Relaxed structures from a DFT study of these cases:
- MoO2Cl2 adsorbed on a full inhibitor layer of aniline (bound by aniline → C6H6N* + H*; 1.7 per nm²) on bare amorphous HfO2
- the reaction [C6H6N]* + MoO2Cl2 → Cl* + [C6H6N]MoO2Cl at a full inhibitor layer of aniline (bound by aniline → C6H6N* + H*; 1.7 per nm²) on bare amorphous HfO2
- the reaction MoO2Cl2 → MoO2Cl* + Cl* at a full inhibitor layer of aniline (bound by aniline → C6H6N* + H*; 1.7 per nm²) on bare amorphous HfO2
- MoO2Cl2 adsorbed on a full inhibitor layer of aniline (bound by aniline → C6H6N* + H*; 1.7 per nm²), less one molecule per cell, on bare amorphous HfO2
- the reaction MoO2Cl2 → MoO2Cl* + Cl* at a full inhibitor layer of aniline (bound by aniline → C6H6N* + H*; 1.7 per nm²), less one molecule per cell, on bare amorphous HfO2
- the reaction [C6H5N]H* + MoO2Cl2 → [C6H5N]MoO2Cl* + HCl at a full inhibitor layer of aniline (bound by aniline → C6H6N* + H*; 1.7 per nm²), less one molecule per cell, on bare amorphous HfO2

They can include metastable forms and reference structures, such as a clean host or a free molecule. Learned potentials proposed many of the starting structures, and made any amorphous part.

A slab (C12Cl2H20Hf28MoN2O61), relaxed in r2SCAN+rVV10 with the first 49 atoms held:
126
Lattice="11.0452 0 0 -0.3012 10.8186 0 0 0 30" pbc="T T F"
H 3.936 6.808 6
O 4.147 7.473 6.655
H 0.503 1.544 7.021
H 2.618 3.776 7.005
O 1.034 0.885 7.479
O 1.971 3.436 7.627
H 6.892 8.544 7.691
O 1.544 9.102 7.87
O 9.528 8.735 8.066
Hf 3.057 7.979 8.209
H 4.377 10.627 8.22
O 2.018 6.307 8.3
O 4.565 9.685 8.312
O 6.901 8.257 8.61
Hf -0.088 9.996 8.559
O 10.165 4.413 8.75
Hf 2.333 1.742 8.914
O 4.261 1.958 8.916
Hf 1.026 4.792 8.981
H 6.879 6.044 8.958
O 9.872 0.572 9.287
O 6.962 5.309 9.578
O 7.571 2.533 9.751
Hf 8.725 8.243 9.782
O 1.72 0.124 9.932
Hf 5.617 9.168 10.042
O 1.548 3.061 10.13
Hf 8.717 4.309 10.109
O 3.958 7.954 10.117
Hf 5.618 2.347 10.356
O 9.403 6.454 10.389
O 10.53 9.066 10.431
O 5.564 0.263 10.567
Hf 8.797 1.012 10.78
O 7.66 9.826 10.836
O 0.983 5.385 10.872
O 5.046 4.194 10.951
O 6.887 7.56 10.973
O 9.74 2.813 11.216
Hf 6.206 5.764 11.69
O 1.466 8.172 11.661
Hf 0.733 10.249 11.7
Hf -0.152 6.857 11.828
Hf 0.517 3.438 11.92
O 7.726 4.499 11.956
O 4.279 2.079 12.061
O 6.846 1.814 12.203
Hf 3.387 7.977 12.179
O 5.192 9.052 12.168
O 9.937 0.174 12.276
O 4.163 6.124 12.323
O 0.98 1.487 12.354
O 10.316 5.044 12.61
O 2.827 10.213 12.554
Hf 5.136 0.288 12.659
Hf 7.385 8.712 12.736
Hf 3.98 3.952 12.754
O 9.399 8.081 12.813
O 2.038 4.077 13.161
O 6.767 6.884 13.416
Hf 7.475 3.111 13.628
O 5.763 4.412 13.64
O 6.687 10.442 13.562
O 0.473 9.91 13.696
O 0.454 6.873 13.918
Hf 10.743 1.034 13.996
O -0.076 3.118 14.201
O 3.078 8.163 14.233
O 8.752 1.658 14.374
O 4.483 0.262 14.581
Hf 10.41 5.16 14.595
O 3.794 2.911 14.713
O 8.395 4.727 14.674
Hf 2.292 10.089 14.745
Hf 10.287 8.537 14.761
O 7.944 8.662 14.924
O 1.536 1.183 15.042
Hf 1.87 3.199 15.099
O 6.326 2.515 15.248
Hf 7.615 6.56 15.194
Hf 7.696 10.762 15.234
O 3.574 5.424 15.278
O 9.709 10.43 15.384
Hf 2.124 6.831 15.499
Hf 5.153 4.331 15.679
O 1.011 5.008 15.744
O 9.601 6.784 15.681
O 1.026 8.659 15.796
Hf 5.049 1.17 16.307
O 6.295 5.807 16.364
O 6.637 0.1 16.604
O 3.048 10.697 16.674
O 4.671 3.077 17.257
N 1.66 2.834 17.413
N 2.835 7.179 17.41
H 3.645 6.58 17.546
H 2.768 10.279 17.507
H 0.369 0.519 17.592
H 2.166 1.982 17.651
C 0.263 2.66 17.724
C 10.775 1.378 17.767
C 9.421 1.211 18.038
H 2.06 3.604 17.958
C 10.498 3.774 17.953
H -0.109 4.765 17.958
H 9.011 0.21 18.129
H 0.78 8.79 18.052
C 8.602 2.314 18.239
C 9.142 3.595 18.199
H 8.506 4.451 18.391
H 7.552 2.167 18.456
C 2.716 7.988 18.532
C 1.595 8.807 18.762
Cl 4.945 0.987 18.988
O 3.368 4.488 19.13
Mo 4.732 3.475 19.219
O 6.109 4.444 19.218
H 4.612 7.372 19.342
C 3.741 8.002 19.497
C 1.519 9.601 19.904
H 0.636 10.212 20.063
C 3.649 8.791 20.631
C 2.539 9.604 20.846
Cl 4.595 2.883 21.432
H 4.457 8.777 21.352
H 2.474 10.224 21.73

A slab (C12Cl2H20Hf28MoN2O61), relaxed in r2SCAN+rVV10 with the first 49 atoms held:
126
Lattice="11.0452 0 0 -0.3012 10.8186 0 0 0 30" pbc="T T F"
H 3.936 6.808 6
O 4.147 7.473 6.655
H 0.503 1.544 7.021
H 2.618 3.776 7.005
O 1.034 0.885 7.479
O 1.971 3.436 7.627
H 6.892 8.544 7.691
O 1.544 9.102 7.87
O 9.528 8.735 8.066
Hf 3.057 7.979 8.209
H 4.377 10.627 8.22
O 2.018 6.307 8.3
O 4.565 9.685 8.312
O 6.901 8.257 8.61
Hf -0.088 9.996 8.559
O 10.165 4.413 8.75
Hf 2.333 1.742 8.914
O 4.261 1.958 8.916
Hf 1.026 4.792 8.981
H 6.879 6.044 8.958
O 9.872 0.572 9.287
O 6.962 5.309 9.578
O 7.571 2.533 9.751
Hf 8.725 8.243 9.782
O 1.72 0.124 9.932
Hf 5.617 9.168 10.042
O 1.548 3.061 10.13
Hf 8.717 4.309 10.109
O 3.958 7.954 10.117
Hf 5.618 2.347 10.356
O 9.403 6.454 10.389
O 10.53 9.066 10.431
O 5.564 0.263 10.567
Hf 8.797 1.012 10.78
O 7.66 9.826 10.836
O 0.983 5.385 10.872
O 5.046 4.194 10.951
O 6.887 7.56 10.973
O 9.74 2.813 11.216
Hf 6.206 5.764 11.69
O 1.466 8.172 11.661
Hf 0.733 10.249 11.7
Hf -0.152 6.857 11.828
Hf 0.517 3.438 11.92
O 7.726 4.499 11.956
O 4.279 2.079 12.061
O 6.846 1.814 12.203
Hf 3.387 7.977 12.179
O 5.192 9.052 12.168
O 9.939 0.174 12.272
O 4.162 6.122 12.328
O 0.986 1.488 12.354
O 10.313 5.046 12.603
O 2.829 10.212 12.555
Hf 5.134 0.286 12.662
Hf 7.385 8.708 12.736
Hf 3.978 3.951 12.752
O 9.401 8.08 12.81
O 2.037 4.087 13.162
O 6.766 6.88 13.419
Hf 7.467 3.106 13.634
O 6.688 10.439 13.559
O 5.757 4.414 13.656
O 0.47 9.917 13.688
O 0.457 6.869 13.919
Hf 10.74 1.032 13.99
O -0.082 3.113 14.184
O 3.087 8.167 14.238
O 8.751 1.658 14.368
O 4.484 0.276 14.586
Hf 10.408 5.154 14.585
O 3.783 2.96 14.711
O 8.398 4.719 14.668
Hf 2.29 10.082 14.747
Hf 10.291 8.543 14.761
O 7.949 8.658 14.922
O 1.531 1.177 15.052
Hf 1.856 3.181 15.092
Hf 7.623 6.551 15.195
Hf 7.703 10.755 15.226
O 6.322 2.496 15.255
O 3.61 5.494 15.364
O 9.711 10.433 15.382
Hf 2.104 6.821 15.492
Hf 5.148 4.34 15.698
O 1.012 4.989 15.722
O 9.605 6.779 15.676
O 1.025 8.68 15.767
Hf 5.08 1.141 16.326
O 6.342 5.774 16.392
O 6.658 0.058 16.608
O 3.063 10.684 16.685
O 4.689 3.051 17.268
N 1.709 2.906 17.428
N 2.525 7.169 17.479
H 2.814 10.269 17.527
H 0.458 0.56 17.602
H 2.244 2.089 17.72
C 0.314 2.704 17.743
C 10.853 1.411 17.774
H 3.406 6.789 17.808
H 2.077 3.737 17.895
C 9.502 1.221 18.041
C 10.531 3.802 17.98
H -0.091 4.799 17.997
H -0.067 7.452 17.958
H 9.112 0.21 18.121
C 9.179 3.597 18.226
C 8.66 2.305 18.251
H 8.531 4.44 18.432
C 1.955 8.005 18.433
H 7.615 2.14 18.476
C 0.559 8.094 18.569
O 3.688 4.811 18.932
Cl 5.043 0.939 18.987
Mo 4.679 3.453 19.205
H 3.826 8.733 19.205
C 2.744 8.805 19.275
C -0.016 8.968 19.477
O 6.209 4.031 19.582
H 9.949 9.004 19.571
C 2.159 9.68 20.187
C 0.777 9.779 20.286
H 2.794 10.291 20.818
H 0.324 10.459 20.997
Cl 3.684 2.788 21.163

A slab (C12Cl2H20Hf28MoN2O61), relaxed in r2SCAN+rVV10 with the first 49 atoms held:
126
Lattice="11.0452 0 0 -0.3012 10.8186 0 0 0 30" pbc="T T F"
H 3.936 6.808 6
O 4.147 7.473 6.655
H 0.503 1.544 7.021
H 2.618 3.776 7.005
O 1.034 0.885 7.479
O 1.971 3.436 7.627
H 6.892 8.544 7.691
O 1.544 9.102 7.87
O 9.528 8.735 8.066
Hf 3.057 7.979 8.209
H 4.377 10.627 8.22
O 2.018 6.307 8.3
O 4.565 9.685 8.312
O 6.901 8.257 8.61
Hf -0.088 9.996 8.559
O 10.165 4.413 8.75
Hf 2.333 1.742 8.914
O 4.261 1.958 8.916
Hf 1.026 4.792 8.981
H 6.879 6.044 8.958
O 9.872 0.572 9.287
O 6.962 5.309 9.578
O 7.571 2.533 9.751
Hf 8.725 8.243 9.782
O 1.72 0.124 9.932
Hf 5.617 9.168 10.042
O 1.548 3.061 10.13
Hf 8.717 4.309 10.109
O 3.958 7.954 10.117
Hf 5.618 2.347 10.356
O 9.403 6.454 10.389
O 10.53 9.066 10.431
O 5.564 0.263 10.567
Hf 8.797 1.012 10.78
O 7.66 9.826 10.836
O 0.983 5.385 10.872
O 5.046 4.194 10.951
O 6.887 7.56 10.973
O 9.74 2.813 11.216
Hf 6.206 5.764 11.69
O 1.466 8.172 11.661
Hf 0.733 10.249 11.7
Hf -0.152 6.857 11.828
Hf 0.517 3.438 11.92
O 7.726 4.499 11.956
O 4.279 2.079 12.061
O 6.846 1.814 12.203
Hf 3.387 7.977 12.179
O 5.192 9.052 12.168
O 9.934 0.172 12.274
O 4.161 6.122 12.323
O 0.979 1.486 12.353
O 10.316 5.045 12.607
O 2.827 10.212 12.554
Hf 5.133 0.286 12.661
Hf 7.386 8.71 12.737
Hf 3.98 3.953 12.755
O 9.4 8.077 12.817
O 2.038 4.074 13.163
O 6.767 6.882 13.416
Hf 7.472 3.111 13.63
O 5.762 4.412 13.647
O 6.685 10.439 13.565
O 0.469 9.911 13.689
O 0.462 6.866 13.919
Hf 10.733 1.028 13.99
O -0.084 3.11 14.189
O 3.09 8.168 14.234
O 8.745 1.653 14.374
O 4.476 0.28 14.581
Hf 10.413 5.152 14.591
O 3.786 2.943 14.727
O 8.401 4.722 14.669
Hf 2.288 10.082 14.746
Hf 10.296 8.54 14.768
O 7.943 8.659 14.93
O 1.527 1.168 15.044
Hf 1.855 3.171 15.096
Hf 7.626 6.558 15.191
Hf 7.693 10.756 15.237
O 6.324 2.515 15.254
O 3.621 5.492 15.299
O 9.706 10.429 15.381
Hf 2.122 6.814 15.48
Hf 5.157 4.348 15.693
O 1.024 4.987 15.725
O 9.612 6.778 15.68
O 1.032 8.672 15.773
Hf 5.054 1.177 16.307
O 6.327 5.803 16.376
O 6.629 0.087 16.604
O 3.053 10.698 16.685
O 4.677 3.086 17.269
N 1.672 2.83 17.413
N 2.628 7.16 17.457
H 2.815 10.271 17.524
H 0.383 0.504 17.621
H 2.181 1.983 17.664
C 0.274 2.652 17.719
H 3.567 6.88 17.725
C 10.79 1.369 17.771
H 2.065 3.61 17.948
C 10.505 3.766 17.934
H -0.1 4.756 17.942
C 9.433 1.204 18.029
H 0.038 7.355 17.97
H 9.025 0.203 18.124
C 8.609 2.307 18.208
C 9.148 3.589 18.167
H 8.51 4.447 18.348
H 7.557 2.16 18.415
C 2.049 7.966 18.429
C 0.652 8.009 18.581
Cl 5 0.999 18.994
Mo 4.746 3.49 19.227
O 3.377 4.496 19.155
O 6.116 4.468 19.225
H 3.904 8.746 19.193
C 2.821 8.783 19.271
C 0.059 8.855 19.503
H 10.024 8.858 19.605
C 2.218 9.626 20.201
C 0.834 9.681 20.315
H 2.841 10.244 20.837
H 0.368 10.336 21.04
Cl 4.62 2.886 21.44

A slab (C12H20Hf28N2O59), relaxed in r2SCAN+rVV10 with the first 49 atoms held:
121
Lattice="11.0452 0 0 -0.3012 10.8186 0 0 0 27.5" pbc="T T F"
H 3.936 6.808 6
O 4.147 7.473 6.655
H 0.503 1.544 7.021
H 2.618 3.776 7.005
O 1.034 0.885 7.479
O 1.971 3.436 7.627
H 6.892 8.544 7.691
O 1.544 9.102 7.869
O 9.528 8.735 8.066
Hf 3.057 7.979 8.209
H 4.377 10.627 8.22
O 2.018 6.307 8.3
O 4.565 9.685 8.312
O 6.901 8.257 8.61
Hf -0.088 9.996 8.559
O 10.165 4.413 8.75
Hf 2.333 1.742 8.914
O 4.261 1.958 8.916
Hf 1.026 4.792 8.981
H 6.879 6.044 8.958
O 9.872 0.572 9.287
O 6.962 5.309 9.578
O 7.571 2.533 9.751
Hf 8.725 8.243 9.782
O 1.72 0.124 9.932
Hf 5.617 9.168 10.042
O 1.548 3.061 10.13
Hf 8.717 4.309 10.109
O 3.958 7.954 10.117
Hf 5.618 2.347 10.356
O 9.403 6.454 10.389
O 10.53 9.066 10.431
O 5.564 0.263 10.567
Hf 8.797 1.012 10.78
O 7.66 9.826 10.836
O 0.983 5.385 10.872
O 5.046 4.194 10.951
O 6.887 7.56 10.973
O 9.74 2.813 11.215
Hf 6.206 5.764 11.69
O 1.466 8.172 11.661
Hf 0.733 10.249 11.7
Hf -0.152 6.857 11.828
Hf 0.517 3.438 11.92
O 7.726 4.499 11.956
O 4.279 2.079 12.061
O 6.846 1.814 12.203
Hf 3.387 7.977 12.179
O 5.192 9.052 12.168
O 9.942 0.183 12.281
O 4.168 6.128 12.334
O 0.983 1.492 12.363
O 2.809 10.196 12.549
Hf 5.136 0.292 12.648
O 10.308 5.043 12.605
Hf 7.379 8.719 12.75
Hf 3.993 3.95 12.763
O 9.393 8.089 12.824
O 2.039 4.104 13.16
O 6.76 6.888 13.418
Hf 7.481 3.118 13.606
O 6.677 10.452 13.582
O 5.765 4.41 13.657
O 0.465 9.912 13.713
O 0.436 6.877 13.922
Hf 10.751 1.043 14.01
O -0.06 3.129 14.214
O 3.07 8.133 14.242
O 8.763 1.664 14.382
O 4.452 0.205 14.545
O 3.806 2.862 14.636
Hf 10.383 5.162 14.59
O 8.38 4.722 14.691
Hf 10.262 8.537 14.773
Hf 2.274 10.089 14.757
O 7.916 8.666 14.944
O 1.55 1.202 15.063
Hf 1.904 3.249 15.094
O 6.334 2.456 15.166
Hf 7.568 6.539 15.205
Hf 7.675 10.786 15.261
O 3.48 5.279 15.362
O 9.689 10.434 15.404
Hf 2.109 6.806 15.482
O 9.563 6.785 15.683
Hf 5.125 4.216 15.758
O 0.959 5.031 15.761
O 1.02 8.635 15.82
Hf 5.034 1.193 16.213
O 6.258 5.766 16.387
O 6.645 0.164 16.684
O 3.076 10.725 16.71
O 4.667 2.903 17.185
N 1.736 2.964 17.445
H 3.825 6.709 17.413
N 2.909 7.15 17.389
H 2.742 10.334 17.528
H 0.437 0.645 17.58
H 2.305 2.167 17.723
C 10.851 1.503 17.782
C 0.35 2.783 17.781
H 2.13 3.792 17.884
C 9.491 1.339 18.024
C 10.582 3.891 18.027
H -0.03 4.882 18.041
H 9.074 0.338 18.064
C 8.666 2.437 18.23
C 9.22 3.713 18.236
H 0.715 8.388 18.265
H 7.604 2.298 18.39
H 8.588 4.577 18.41
C 2.843 8.108 18.384
H 4.957 8.086 18.781
C 1.625 8.711 18.752
C 4.007 8.537 19.051
C 1.592 9.722 19.706
C 3.963 9.543 20.002
H 0.639 10.17 19.967
C 2.757 10.158 20.332
H 4.881 9.858 20.484
H 3.024 0.125 21.076

A slab (C12H20Hf28N2O59), relaxed in r2SCAN+rVV10 with the first 49 atoms held:
121
Lattice="11.0452 0 0 -0.3012 10.8186 0 0 0 27.5" pbc="T T F"
H 3.936 6.808 6
O 4.147 7.473 6.655
H 0.503 1.544 7.021
H 2.618 3.776 7.005
O 1.034 0.885 7.479
O 1.971 3.436 7.627
H 6.892 8.544 7.691
O 1.544 9.102 7.869
O 9.528 8.735 8.066
Hf 3.057 7.979 8.209
H 4.377 10.627 8.22
O 2.018 6.307 8.3
O 4.565 9.685 8.312
O 6.901 8.257 8.61
Hf -0.088 9.996 8.559
O 10.165 4.413 8.75
Hf 2.333 1.742 8.914
O 4.261 1.958 8.916
Hf 1.026 4.792 8.981
H 6.879 6.044 8.958
O 9.872 0.572 9.287
O 6.962 5.309 9.578
O 7.571 2.533 9.751
Hf 8.725 8.243 9.782
O 1.72 0.124 9.932
Hf 5.617 9.168 10.042
O 1.548 3.061 10.13
Hf 8.717 4.309 10.109
O 3.958 7.954 10.117
Hf 5.618 2.347 10.356
O 9.403 6.454 10.389
O 10.53 9.066 10.431
O 5.564 0.263 10.567
Hf 8.797 1.012 10.78
O 7.66 9.826 10.836
O 0.983 5.385 10.872
O 5.046 4.194 10.951
O 6.887 7.56 10.973
O 9.74 2.813 11.215
Hf 6.206 5.764 11.69
O 1.466 8.172 11.661
Hf 0.733 10.249 11.7
Hf -0.152 6.857 11.828
Hf 0.517 3.438 11.92
O 7.726 4.499 11.956
O 4.279 2.079 12.061
O 6.846 1.814 12.203
Hf 3.387 7.977 12.179
O 5.192 9.052 12.168
O 9.938 0.181 12.28
O 4.167 6.128 12.332
O 0.982 1.49 12.363
O 2.808 10.194 12.546
Hf 5.134 0.291 12.648
O 10.309 5.044 12.604
Hf 3.993 3.952 12.765
O 9.394 8.086 12.826
Hf 7.379 8.718 12.75
O 2.038 4.1 13.164
O 6.761 6.888 13.418
Hf 7.48 3.119 13.607
O 6.673 10.449 13.586
O 5.765 4.412 13.657
O 0.463 9.913 13.708
O 0.445 6.871 13.923
Hf 10.742 1.037 14.007
O -0.067 3.122 14.207
O 3.076 8.139 14.244
O 8.758 1.659 14.383
O 4.44 0.225 14.539
O 3.801 2.882 14.646
Hf 10.389 5.158 14.589
O 8.387 4.72 14.687
Hf 10.267 8.539 14.775
Hf 2.272 10.082 14.758
O 7.916 8.664 14.948
O 1.544 1.192 15.065
Hf 1.892 3.224 15.093
O 6.334 2.464 15.166
Hf 7.579 6.539 15.204
Hf 7.671 10.782 15.265
O 3.518 5.334 15.367
O 9.686 10.433 15.401
Hf 2.108 6.797 15.474
O 9.573 6.783 15.683
Hf 5.129 4.234 15.765
O 0.971 5.013 15.752
O 1.02 8.642 15.804
Hf 5.033 1.207 16.206
O 6.286 5.763 16.396
O 6.636 0.166 16.683
O 3.087 10.715 16.718
O 4.668 2.914 17.186
N 1.744 2.945 17.442
N 2.775 7.14 17.435
H 3.743 6.843 17.536
H 2.886 10.25 17.544
H 0.453 0.622 17.607
H 2.309 2.146 17.72
C 10.864 1.481 17.793
C 0.357 2.763 17.78
H 2.141 3.772 17.88
C 9.504 1.315 18.037
C 10.587 3.871 18.021
H -0.025 4.863 18.033
H 9.092 0.313 18.086
C 8.676 2.413 18.237
C 9.226 3.691 18.235
H 0.322 7.791 18.199
H 7.615 2.273 18.402
H 8.593 4.554 18.408
C 2.444 8.054 18.418
C 1.099 8.34 18.717
H 4.476 8.55 18.929
C 3.431 8.756 19.138
C 0.765 9.308 19.651
H 10.764 9.508 19.856
C 3.086 9.721 20.078
C 1.751 10.018 20.334
H 3.871 10.246 20.61
H 1.482 10.771 21.063

A slab (C12Cl2H20Hf28MoN2O61), relaxed in r2SCAN+rVV10 with the first 49 atoms held:
126
Lattice="11.0452 0 0 -0.3012 10.8186 0 0 0 30" pbc="T T F"
H 3.936 6.808 6
O 4.147 7.473 6.655
H 0.503 1.544 7.021
H 2.618 3.776 7.005
O 1.034 0.885 7.479
O 1.971 3.436 7.627
H 6.892 8.544 7.691
O 1.544 9.102 7.87
O 9.528 8.735 8.066
Hf 3.057 7.979 8.209
H 4.377 10.627 8.22
O 2.018 6.307 8.3
O 4.565 9.685 8.312
O 6.901 8.257 8.61
Hf -0.088 9.996 8.559
O 10.165 4.413 8.75
Hf 2.333 1.742 8.914
O 4.261 1.958 8.916
Hf 1.026 4.792 8.981
H 6.879 6.044 8.958
O 9.872 0.572 9.287
O 6.962 5.309 9.578
O 7.571 2.533 9.751
Hf 8.725 8.243 9.782
O 1.72 0.124 9.932
Hf 5.617 9.168 10.042
O 1.548 3.061 10.13
Hf 8.717 4.309 10.109
O 3.958 7.954 10.117
Hf 5.618 2.347 10.356
O 9.403 6.454 10.389
O 10.53 9.066 10.431
O 5.564 0.263 10.567
Hf 8.797 1.012 10.78
O 7.66 9.826 10.836
O 0.983 5.385 10.872
O 5.046 4.194 10.951
O 6.887 7.56 10.973
O 9.74 2.813 11.216
Hf 6.206 5.764 11.69
O 1.466 8.172 11.661
Hf 0.733 10.249 11.7
Hf -0.152 6.857 11.828
Hf 0.517 3.438 11.92
O 7.726 4.499 11.956
O 4.279 2.079 12.061
O 6.846 1.814 12.203
Hf 3.387 7.977 12.179
O 5.192 9.052 12.168
O 9.94 0.184 12.279
O 4.18 6.126 12.34
O 0.996 1.492 12.366
O 10.282 5.038 12.578
O 2.814 10.178 12.551
Hf 5.142 0.293 12.66
Hf 3.964 3.959 12.739
Hf 7.393 8.726 12.747
O 9.406 8.096 12.767
O 2.017 4.143 13.168
O 6.791 6.878 13.453
Hf 7.455 3.112 13.621
O 6.667 10.447 13.601
O 5.733 4.39 13.69
O 0.459 9.911 13.699
O 0.402 6.869 13.92
Hf 10.744 1.038 14.005
O 10.956 3.124 14.172
O 3.051 8.108 14.246
O 8.756 1.673 14.376
O 4.421 0.21 14.555
O 3.73 2.905 14.596
Hf 10.32 5.16 14.551
O 8.322 4.729 14.704
Hf 10.255 8.548 14.746
Hf 2.263 10.029 14.754
O 8.009 8.698 14.854
O 1.54 1.186 15.085
O 6.269 2.331 15.126
Hf 1.83 3.208 15.095
Hf 7.517 6.613 15.277
Hf 7.707 10.793 15.268
O 9.71 10.459 15.394
O 3.577 5.356 15.509
Hf 2.077 6.766 15.508
O 9.491 6.787 15.642
Hf 5.052 4.041 15.737
O 0.903 5.015 15.721
O 0.992 8.626 15.795
Hf 5.058 1.017 16.275
O 6.729 0.152 16.741
O 6.553 5.23 16.653
Cl 5.847 7.889 16.712
O 3.154 10.469 16.721
O 4.611 2.741 17.172
H 10.295 3.932 17.266
N 1.815 3.161 17.442
N 2.492 7.023 17.516
H 2.805 10.015 17.498
H 8.318 2.49 17.629
C 10.421 2.903 17.584
H 1.744 4.141 17.716
H 3.473 6.903 17.747
C 9.31 2.095 17.816
C 0.655 2.399 17.815
H 2.689 2.784 17.813
H -0.094 6.764 18.045
C 9.47 0.806 18.307
C 0.813 1.111 18.315
H 8.6 0.189 18.504
H 1.809 0.732 18.512
Mo 6.477 5.93 18.47
C 10.749 0.321 18.563
C 1.817 7.603 18.578
C 0.444 7.372 18.766
O 7.717 6.991 18.904
H 10.588 10.142 18.955
O 5.023 6.381 19.201
H 3.553 8.566 19.406
Cl 7.004 4.003 19.537
C 2.487 8.399 19.525
C -0.212 7.863 19.885
H 9.779 7.649 20.015
C 1.818 8.897 20.637
C 0.469 8.625 20.832
H 2.363 9.488 21.363
H -0.046 9.001 21.707

A slab (C12Cl2H20Hf28MoN2O61), relaxed in r2SCAN+rVV10 with the first 49 atoms held:
126
Lattice="11.0452 0 0 -0.3012 10.8186 0 0 0 30" pbc="T T F"
H 3.936 6.808 6
O 4.147 7.473 6.655
H 0.503 1.544 7.021
H 2.618 3.776 7.005
O 1.034 0.885 7.479
O 1.971 3.436 7.627
H 6.892 8.544 7.691
O 1.544 9.102 7.87
O 9.528 8.735 8.066
Hf 3.057 7.979 8.209
H 4.377 10.627 8.22
O 2.018 6.307 8.3
O 4.565 9.685 8.312
O 6.901 8.257 8.61
Hf -0.088 9.996 8.559
O 10.165 4.413 8.75
Hf 2.333 1.742 8.914
O 4.261 1.958 8.916
Hf 1.026 4.792 8.981
H 6.879 6.044 8.958
O 9.872 0.572 9.287
O 6.962 5.309 9.578
O 7.571 2.533 9.751
Hf 8.725 8.243 9.782
O 1.72 0.124 9.932
Hf 5.617 9.168 10.042
O 1.548 3.061 10.13
Hf 8.717 4.309 10.109
O 3.958 7.954 10.117
Hf 5.618 2.347 10.356
O 9.403 6.454 10.389
O 10.53 9.066 10.431
O 5.564 0.263 10.567
Hf 8.797 1.012 10.78
O 7.66 9.826 10.836
O 0.983 5.385 10.872
O 5.046 4.194 10.951
O 6.887 7.56 10.973
O 9.74 2.813 11.216
Hf 6.206 5.764 11.69
O 1.466 8.172 11.661
Hf 0.733 10.249 11.7
Hf -0.152 6.857 11.828
Hf 0.517 3.438 11.92
O 7.726 4.499 11.956
O 4.279 2.079 12.061
O 6.846 1.814 12.203
Hf 3.387 7.977 12.179
O 5.192 9.052 12.168
O 9.94 0.187 12.282
O 4.176 6.126 12.335
O 0.995 1.492 12.364
O 10.283 5.036 12.571
O 2.813 10.18 12.55
Hf 5.143 0.294 12.652
Hf 3.966 3.956 12.745
Hf 7.383 8.717 12.748
O 9.403 8.09 12.783
O 2.017 4.135 13.172
O 6.765 6.882 13.465
Hf 7.455 3.119 13.616
O 6.675 10.456 13.574
O 5.734 4.386 13.68
O 0.462 9.915 13.7
O 0.425 6.862 13.913
Hf 10.751 1.043 14.007
O -0.084 3.123 14.183
O 3.065 8.109 14.257
O 8.762 1.684 14.384
O 4.447 0.189 14.549
Hf 10.336 5.157 14.545
O 3.745 2.888 14.604
O 8.339 4.737 14.712
Hf 10.26 8.559 14.748
Hf 2.273 10.038 14.748
O 7.966 8.699 14.86
O 1.541 1.19 15.084
O 6.286 2.359 15.138
Hf 1.849 3.217 15.106
Hf 7.697 10.794 15.244
Hf 7.563 6.599 15.281
O 9.698 10.455 15.393
O 3.51 5.32 15.46
Hf 2.048 6.763 15.503
O 9.537 6.792 15.626
Hf 5.052 4.091 15.747
O 0.878 5.002 15.744
O 0.994 8.634 15.79
Hf 5.064 1.057 16.251
O 6.379 5.488 16.501
O 6.713 0.119 16.713
O 3.148 10.511 16.696
O 4.638 2.766 17.175
H 10.278 3.202 17.216
N 1.9 3.187 17.461
N 2.416 6.936 17.534
H 2.616 10.303 17.472
Cl 7.08 7.911 17.597
C 10.667 2.325 17.725
H 1.641 4.142 17.71
H 10.801 6.987 17.687
H 2.864 3.019 17.77
H 3.35 6.661 17.818
H 8.74 1.409 17.953
C 0.984 2.217 17.991
C 9.805 1.316 18.142
Mo 6.464 5.787 18.603
C 0.259 7.265 18.606
C 1.665 7.291 18.644
C 1.467 1.127 18.706
Cl 7.605 3.821 18.708
C 10.293 0.201 18.81
O 4.811 5.528 18.804
H 2.521 1.09 18.967
C 0.604 0.113 19.103
H 9.32 10.228 19.12
H 9.472 7.496 19.689
C 10.555 7.544 19.739
H 0.682 10.08 19.654
C 2.279 7.629 19.864
H 3.363 7.647 19.919
O 6.974 6.475 20.056
C 0.13 7.863 20.944
C 1.521 7.903 20.993
H 10.586 8.068 21.829
H 2.023 8.146 21.922
